Calculated properties

P6_3mc CuI (10-10) on top of I4/m Ga2Te5 (100) was studied in r²SCAN+rVV10, where its ideal work of separation equals 0.18 J/m^2, its shortest film–substrate distance equals 2.53 Å and its interface dipole barrier equals 0.34 eV.
Immm LiC (011) on top of P2_13 RuGe (100) was studied in r²SCAN+rVV10, where its ideal work of separation equals 1.85 J/m^2, its shortest film–substrate distance equals 1.96 Å and its interface dipole barrier equals -1.89 eV.
P4/mmm FePt (100) on top of C2/m Lu2Si2O7 (110) was studied in r²SCAN+rVV10 (remark: this method failed a lab check: work of separation), where its ideal work of separation equals 1.10 J/m^2.
Fd-3m ZrW2(100) on Fm-3m MgSe(100) was studied in r²SCAN+rVV10 (remark: this method failed a lab check: work of separation), where its ideal work of separation equals 2.38 J/m^2.
Within r²SCAN+rVV10, Pm-3m Sr3SnO (100) on top of P4_2/nmc ZrO2 (001) (remark: this method failed a lab check: work of separation) is found to have an ideal work of separation of 1.74 J/m^2.
Within r²SCAN+rVV10, I4/mmm Ba2SnO4 (001) on top of Fm-3m GeTe (100) is found to have an ideal work of separation of 0.59 J/m^2, a shortest film–substrate distance of 2.06 Å and an interface dipole barrier of -3.76 eV.
two-layer TiGeTe was studied in r²SCAN+rVV10 (remark: this method failed a lab check: work of separation), where its W_sep equals 0.46 J/m^2.
Within r²SCAN+rVV10, Fd-3m YNi2(111) on Pmmn Ag3Sn(100) is found to have an ideal work of separation of 2.30 J/m^2, a shortest film–substrate distance of 2.65 Å and a ΔΦ (film relative to the substrate) of -1.23 eV.